First-principles data

amorphous oxide of Ga and Zn in the atomic ratio 2:1, Ga atom (with a share of the trapped electrons; neighbours O at 1.93, 1.94 and 1.96 Å; nearest metal Ga at 2.58 Å; 3.93 Å from the defect) at interstitial H (charge -1; as a hydroxyl; nearest metals Ga at 2.5 Å, Zn at 2.5 Å, Zn at 2.5 Å, Ga at 3.0 Å and Ga at 3.0 Å) by r2SCAN meta-GGA (remark: such values missed their lab check; a learned potential made the glass; metals trap two of the electrons; includes a lasting rearrangement of the glass) => ⁷¹Ga quadrupole coupling constant (C_Q) -27.6 MHz, EFG asymmetry parameter η 0.32
amorphous oxide of In and Ga in the atomic ratio 1:5, Ga atom (bonded to 5 O; 3.60 Å from the defect) at interstitial H (charge -1; as H on metal; nearest metals Ga at 1.6 Å, In at 2.0 Å, In at 3.3 Å, Ga at 3.4 Å and Ga at 3.5 Å) by HSE06 on r²SCAN geometries (remark: such values missed their lab check; a learned potential made the glass; usually not the lowest form at this charge; the sign means little, as η is near 1) => ⁷¹Ga quadrupole coupling constant (C_Q) -22.0 MHz